r²SCAN ΔSCF on r²SCAN+rVV10 geometries gives a Cl atom (bonded to Al, and to Al of the surface) of intact adsorbed AlMe2Cl on clean (0001) face of Al2O3 in the alpha phase (coverage 0.73 per nm²) (remark: its lab check passed, but had no case like this) a core-level Cl 2p3/2 binding energy (from the vacuum level of the adsorbate-free surface, calibrated to one measured line) of 204.90 eV.

PBEsol ΔSCF on r²SCAN+rVV10 geometries gives a Cl atom (bonded to Si, and to Ir of the surface; one of 3 alike) of intact adsorbed SiCl4 on clean (111) surface of iridium (coverage 0.98 per nm²) (remark: its lab check passed, but had no case like this; at best metastable, as a reacted form is lower) a core-level Cl 2p3/2 binding energy (from the Fermi level, calibrated to one measured line) of 198.40 eV.

PBEsol ΔSCF on r²SCAN+rVV10 geometries predicts that a Cl atom (bonded to Si of the surface; one of 2 alike) of reacted GeCl4 (split into Cl2Ge (on Si) and 2 × Cl (on Si)) on pristine p(2×2)-reconstructed Si(100) with buckled dimers (coverage 0.85 per nm²) (remark: its lab check passed, but had no case like this; other products may be lower) has a core-level Cl 2p3/2 binding energy (from the vacuum level of the adsorbate-free surface, calibrated to one measured line) of 204.12 eV.

r²SCAN ΔSCF on r²SCAN+rVV10 geometries gives a Cl atom (bonded to 3 Ru of the surface; one of 2 alike) of reacted SiCl4 (split into Cl2Si (on O and Ru) and 2 × Cl (on Ru)) on Ru(0001) with a quarter monolayer of atomic oxygen adsorbed at hcp hollows in a (2×2) arrangement (coverage 0.99 per nm²) (remark: its lab check passed, but had no case like this; other products may be lower) a core-level Cl 2p3/2 binding energy (from the Fermi level, calibrated to one measured line) of 198.42 eV.

PBEsol ΔSCF on r²SCAN+rVV10 geometries predicts that a Cl atom (in CH3Cl2HfO; bonded to Hf; Cl-Hf 2.34 Å) of the adsorbed product of the step O-HfCl3* + MeOH → O-HfCl2(OMe)* + HCl (earlier: HfCl4 binds at O-H and loses Cl as HCl) on α-cristobalite SiO2(101) with 4.9 single silanols per nm² (coverage 0.61 per nm²) (remark: its lab check passed, but had no case like this; the product may have lower forms) has a core-level Cl 2p3/2 binding energy (from the vacuum level of the adsorbate-free surface, calibrated to one measured line) of 204.44 eV.

PBEsol ΔSCF on r²SCAN+rVV10 geometries gives a Cl atom (bonded to Sn) of intact adsorbed SnCl4 on RuAl(110) (clean surface) (coverage 1.00 per nm²) (remark: its lab check passed, but had no case like this; partly dissociated, with a bond stretched by over 18%; at best metastable, as a reacted form is lower; a charge-transfer final state, so the main line may lie higher) a core-level Cl 2p3/2 binding energy (from the Fermi level, calibrated to one measured line) of 198.03 eV.

r²SCAN ΔSCF on r²SCAN+rVV10 geometries gives a Cl atom (bonded to Ga, and to In of the surface) of intact adsorbed GaCl3 on bare non-crystalline InGaZnO4 (coverage 0.86 per nm²) (remark: its lab check passed, but had no case like this; one small patch, and a learned potential made the glass; partly dissociated, with a bond stretched by over 18%) a core-level Cl 2p3/2 binding energy (from the vacuum level of the adsorbate-free surface, calibrated to one measured line) of 204.68 eV.